{"formula": "Rb3K3CrBr8", "sg": "C2/m", "xc": "r2SCAN+U+rVV10", "opposite-spin valence band edge below the VBM [eV]": 1.69, "energy separation between the spin-up and spin-down conduction band minima [eV]": 1.54}
{"formula": "tetragonal RbEuSb", "sg": "P4/nmm", "xc": "r2SCAN+rVV10", "opposite-spin valence band edge below the VBM [eV]": 1.08, "energy separation between the spin-up and spin-down conduction band minima [eV]": 0.41}
{"formula": "triclinic Li2NpSnBr8", "sg": "P-1", "xc": "r2SCAN+U", "opposite-spin valence band edge below the VBM [eV]": 0.10, "energy separation between the spin-up and spin-down conduction band minima [eV]": 0.82}
{"formula": "orthorhombic CsMgPuTe3", "sg": "Cmcm", "xc": "r2SCAN+rVV10", "opposite-spin valence band edge below the VBM [eV]": 0.72, "energy separation between the spin-up and spin-down conduction band minima [eV]": 1.49}
{"formula": "tetragonal Cs2UI2Cl4", "sg": "I4/mmm", "xc": "r2SCAN+U", "opposite-spin valence band edge below the VBM [eV]": 0.51, "energy separation between the spin-up and spin-down conduction band minima [eV]": 0.94}
{"formula": "tetragonal YCmV2O8", "sg": "I-4m2", "xc": "r²SCAN", "opposite-spin valence band edge below the VBM [eV]": 0.87, "energy separation between the spin-up and spin-down conduction band minima [eV]": 0.10}
{"formula": "monoclinic Na2CoPdO4", "sg": "P2/m", "xc": "r2SCAN+U", "opposite-spin valence band edge below the VBM [eV]": 1.18, "energy separation between the spin-up and spin-down conduction band minima [eV]": 0.37}
{"formula": "orthorhombic cesium tetrachlorocuprate (Cs2CuCl4)", "sg": "Pnma", "xc": "r2SCAN+U+rVV10", "opposite-spin valence band edge below the VBM [eV]": 0.05, "energy separation between the spin-up and spin-down conduction band minima [eV]": 0.06}
{"formula": "tetragonal Cr2VO5", "sg": "I41/amd", "xc": "r2SCAN+U", "opposite-spin valence band edge below the VBM [eV]": 2.62, "energy separation between the spin-up and spin-down conduction band minima [eV]": 0.53}
{"formula": "TbCrO4", "sg": "I4122", "xc": "r2SCAN+U", "opposite-spin valence band edge below the VBM [eV]": 2.11, "energy separation between the spin-up and spin-down conduction band minima [eV]": 0.65}
{"formula": "orthorhombic Y3MoO7", "sg": "C2221", "xc": "r2SCAN+U", "opposite-spin valence band edge below the VBM [eV]": 1.14, "energy separation between the spin-up and spin-down conduction band minima [eV]": 0.53}
{"formula": "monoclinic Rb3UNp2Se6", "sg": "C2/m", "xc": "r2SCAN+rVV10", "opposite-spin valence band edge below the VBM [eV]": 2.23, "energy separation between the spin-up and spin-down conduction band minima [eV]": 0.49}
{"formula": "monoclinic TlCuMnCl5", "sg": "C2/c", "xc": "r2SCAN+U+rVV10", "opposite-spin valence band edge below the VBM [eV]": 0.30, "energy separation between the spin-up and spin-down conduction band minima [eV]": 3.55}
{"formula": "rhombohedral SrBiMnFeO6", "sg": "R3", "xc": "r2SCAN+U", "opposite-spin valence band edge below the VBM [eV]": 0.27, "energy separation between the spin-up and spin-down conduction band minima [eV]": 0.41}
{"formula": "monoclinic K3U2VTe6", "sg": "C2/m", "xc": "r2SCAN+rVV10", "opposite-spin valence band edge below the VBM [eV]": 0.96, "energy separation between the spin-up and spin-down conduction band minima [eV]": 0.86}
{"formula": "trigonal KScPuCl6", "sg": "P-31c", "xc": "r2SCAN+U", "opposite-spin valence band edge below the VBM [eV]": 4.52, "energy separation between the spin-up and spin-down conduction band minima [eV]": 0.22}
{"formula": "triclinic Li2InVF6", "sg": "P1", "xc": "r2SCAN+U", "opposite-spin valence band edge below the VBM [eV]": 0.64, "energy separation between the spin-up and spin-down conduction band minima [eV]": 1.24}
{"formula": "GdNpO4", "sg": "P4/mmm", "xc": "r2SCAN+U", "opposite-spin valence band edge below the VBM [eV]": 0.78, "energy separation between the spin-up and spin-down conduction band minima [eV]": 0.96}
{"formula": "cubic TiCoIrSn", "sg": "F-43m", "xc": "r²SCAN", "opposite-spin valence band edge below the VBM [eV]": 0.39, "energy separation between the spin-up and spin-down conduction band minima [eV]": 0.34}
{"formula": "orthorhombic Cs5P2I2", "sg": "Cmce", "xc": "r2SCAN+rVV10", "opposite-spin valence band edge below the VBM [eV]": 0.18, "energy separation between the spin-up and spin-down conduction band minima [eV]": 1.12}
{"formula": "rhombohedral ZnTiSn(PO4)3", "sg": "R3c", "xc": "r2SCAN+U", "opposite-spin valence band edge below the VBM [eV]": 2.73, "energy separation between the spin-up and spin-down conduction band minima [eV]": 0.00}
{"formula": "V3SeI3Br4", "sg": "P1", "xc": "r2SCAN+U+rVV10", "opposite-spin valence band edge below the VBM [eV]": 0.15, "energy separation between the spin-up and spin-down conduction band minima [eV]": 1.36}
{"formula": "monoclinic MgV3O8", "sg": "P21/c", "xc": "r2SCAN+U", "opposite-spin valence band edge below the VBM [eV]": 1.38, "energy separation between the spin-up and spin-down conduction band minima [eV]": 0.06}
{"formula": "triclinic CaPa(PO4)2", "sg": "P-1", "xc": "r²SCAN", "opposite-spin valence band edge below the VBM [eV]": 3.09, "energy separation between the spin-up and spin-down conduction band minima [eV]": 0.59}